* 4H-SiC [P63mc], Ti on C's site, 4H polytype, hexagonal (h) C site, charge +1, 1 unpaired electron, Ti relaxed off the site, like an interstitial beside a vacancy, no free-carrier scattering, averaged over directions: r2SCAN + T-matrix and Boltzmann transport (remark: this method missed its lab check on dopants that give free carriers; the defect's scattering is probably a little low; leaves out scattering by the defect's spin or reorientation) defect concentration n<sub>d</sub> that lowers κ<sub>L</sub> by 10% at 300 K 2.5e+18 cm^-3, defect concentration n<sub>d</sub> that lowers κ<sub>L</sub> by 50% at 300 K 4.3e+19 cm^-3
* zinc-blende GaSb [F-43m], vacancy on Ga's site, charge -3, no free-carrier scattering: r2SCAN + T-matrix and Boltzmann transport (remark: this method missed its lab check on dopants that give free carriers; the defect's scattering is probably a little low; a lower structure may have been missed; this charge state may not be the stable one) defect concentration n<sub>d</sub> that lowers κ<sub>L</sub> by 10% at 300 K 3.1e+18 cm^-3, defect concentration n<sub>d</sub> that lowers κ<sub>L</sub> by 50% at 300 K 4.1e+19 cm^-3
* indium gallium zinc oxide [R3m, No. 160], Ag replacing In (AgIn), direction-averaged, ordered cell, neutral charge state, unpaired electrons: 2: HSE06 (partly with r2SCAN force constants) + T-matrix and Boltzmann transport (remark: the same calculation in r2SCAN missed its lab check; leaves out scattering by the defect's spin or reorientation; the change in the bonds probably reaches beyond the atoms calculated; the real, disordered material conducts heat much less well) defect concentration n<sub>d</sub> that lowers κ<sub>L</sub> by 10% at 300 K 2.2e+20 cm^-3
* corundum (alumina), Cu at an interstitial site (Cu<sub>i</sub>), orientation-averaged, net charge +2 e, 1 unpaired e⁻, free-carrier scattering not included: PBEsol (partly with r2SCAN force constants) + T-matrix and Boltzmann transport (remark: the same calculation in r2SCAN missed its lab check on dopants that give free carriers; the defect's scattering is probably a little low; leaves out scattering by the defect's spin or reorientation; sensitive to a small gap between the defect's levels) defect concentration n<sub>d</sub> that lowers κ<sub>L</sub> by 10% at 300 K 2e+19 cm^-3, defect concentration n<sub>d</sub> that lowers κ<sub>L</sub> by 50% at 300 K 3e+20 cm^-3